ZrIrH6Te (C2/m) by r2SCAN meta-GGA => theoretical band gap 0.49 eV
MgAl2Se4 (R-3m) by DD-RSH-CAM with spin-orbit coupling => theoretical band gap 2.65 eV